Simulation summary

r²SCAN+rVV10 run on α-Si3N4 [P31c, trigonal], (0001) face finished: γ_surf = 2.96 J m-2 [measured: Si3N4 (phase not stated): mean surface energy = 1.8 J/m² (clean powder)]
the relaxation of a second structure type (r²SCAN+rVV10) run on Cu1 Te2 Zn1 [I-42d, tetragonal] finished: ΔEg (DFT) for the transition to the α-NaFeO2-type phase = 0.00 eV, volume difference of the α-NaFeO2-type polymorph relative to the original structure = -17.9 %
r2SCAN run on Nb2 S1 [C2/m, monoclinic] finished: theoretical density = 6.83 g/cm^3, energy relative to competing phases = 16 meV per atom, crystal binding energy relative to isolated atoms = 6.05 eV per atom, DOS at the Fermi level = 0.55 per eV per atom
r2SCAN run on Au1 Y3 [Pnma, orthorhombic] finished: K0 = 52 GPa